DFT results

With transition-state theory on optB88-vdW//r2SCAN+rVV10 (no better than guessing on published processes), we obtain for the initial uptake of tetrakis(tert-butoxo)hafnium with no inhibitor on TiN(111) bearing a full monolayer of O on the next N sites, one third of them capped with H, vs. amorphous HfO2 at 6.7 OH/nm² (precursor partial pressure 10 Pa) (remark: r2SCAN+rVV10 missed its lab check on sticking probabilities; first steps on ideal surfaces, not a film's selectivity; one patch of a glass that a learned potential made; this approach missed its lab check on selectivity) a log10 of the uptake rate ratio, surface-oxidized TiN versus HfO2, 150 °C of 0.0, a log10 of the uptake rate ratio, surface-oxidized TiN versus HfO2, 250 °C of 0.0 and a log10 of the uptake rate ratio, surface-oxidized TiN versus HfO2, 350 °C of -0.1.